Formula & Space group & Theory & Result \\
\hline
BaCu$_{2}$Ge$_{3}$O$_{9}$·H$_{2}$O & Cmcm & r²SCAN+U & number of electrons in occupied 4p states per Ge atom 1.0; centroid of the occupied Ge 4p PDOS (E$_{VBM}$ = 0) -5.39 eV; number of electrons in occupied 2p states per O atom 5.1; centroid of the occupied O 2p PDOS (E$_{VBM}$ = 0) -3.63 eV; number of electrons in occupied 1s states per H atom 0.4; centroid of the occupied H 1s PDOS (E$_{VBM}$ = 0) -8.06 eV \\
KFeInH$_{6}$ & P312 & r2SCAN meta-GGA & electron effective mass 1.20 m0 \\
Sc3HgO & Pm-3m & r2SCAN meta-GGA & enthalpy of formation -1.63 eV/atom \\
Li$_{3}$Mn$_{2}$Cr$_{2}$O$_{8}$ & P$\bar{1}$ & r²SCAN+U & electron effective mass 2.20 m0 \\
CdThF$_{6}$ & Fm$\bar{3}$m & r2SCAN meta-GGA & minimum cadmium–fluorine bond distance d$_{min}$ 2.22 Å; minimum thorium–fluorine bond distance d$_{min}$ 2.23 Å \\
ordered Cs$_{0.5}$Rb$_{1.5}$S & P$\bar{4}$m2 & r²SCAN+rVV10 & energy separation between the two highest valence bands 0.01 eV \\
Rb$_{2}$NiRh$_{3}$F$_{12}$ & R$\bar{3}$m & r²SCAN+U & number of electrons in occupied 2p states per F atom 5.6; occupied F 2p band center relative to the Fermi level -6.22 eV \\
Fe$_{3}$Co$_{2}$Ir$_{4}$ & C2/m & r2SCAN meta-GGA & maximum spin moment within an atomic sphere 3.12 Bohr magnetons \\
K$_{3}$Au$_{5}$Pb & Imma & HSE06 hybrid DFT & theoretical E$_{g}$ 0.00 eV \\
Sc$_{6}$CoIn$_{2}$ & P$\bar{6}$2m & r2SCAN meta-GGA & avg. Bader charge (Sc) 1.27 e; avg. Bader charge (Co) -3.15 e; avg. Bader charge (In) -2.23 e \\
C$_{6}$H$_{2}$N$_{10}$O$_{10}$ & P2$_{1}$/c & r²SCAN+rVV10 & EFG V$_{zz}$ (H) 2.52 ×10²¹ V/m²; EFG asymmetry parameter η at the H site 0.02; magnitude of e²qQ/h at the H site 0.174 MHz; highest nuclear quadrupole resonance frequency of hydrogen 0.131 MHz \\
K2RbTe4U & No. 10 & r²SCAN+rVV10 & electron effective mass 3.50 m0 \\